ωB97M-V/SMD//B3LYP-D4 with no outer waters run on [InF3(OH)(H2O)2]⁻ in aqueous solution, octahedral, S = 0 finished: smallest WBI between In and a bonded F atom = 0.40, largest Wiberg index of any bond between indium and fluorine = 0.41, indium–hydroxo Wiberg bond order (WBO) = 0.53, smallest Wiberg bond order among the In–OH2 bonds = 0.22, maximum In–OH₂ Wiberg bond index = 0.23